Simulation summary

| Formula | Case | Functional | Smallest bond length between C of the adsorbate and Rh of the surface [Å] | Intra-adsorbate C–C bond length [Å] | r(C–H) within the adsorbate [Å] |
|---|---|---|---|---|---|
| CH$_{2}$C on Rh(111) with 6.0 preadsorbed CO per nm² | 1.01 nm² of surface per periodic cell | rev-vdW-DF2 | 1.97 | 1.39 | 1.09 |